Computed values

Q: What does r2SCAN+rVV10 give for Cs1 F3 Mo1 O2 (Imm2, No. 44)?
A: The total magnetic moment per atom is 0.0 μB/atom.

Q: What does DFT (r2SCAN) give for Li1 Na1 Ni1 P2 (Cmcm, No. 63)?
A: The total magnetic moment per atom is 0.0 μB/atom.

Q: What does r2SCAN+rVV10 give for K2 S12 Si5 Zn1 (P1, No. 1)?
A: The calculated density is 2.48 g/cm^3, the ΔE vs. competing phases is -1 meV/atom and the E_coh per atom is 4.19 eV per atom.

Task: estimate the r2SCAN+U fit to orders result for NaFeO2 (Pna21) (transition: Néel).
Answer: MFA antiferromagnetic transition temperature T_N by energy-mapping analysis 1138 K, Weiss temperature θ from a fit to spin-configuration energies -1175 K, magnon bandwidth from energy mapping 117 meV and magnon velocity vm by energy-mapping analysis 35.6 km/s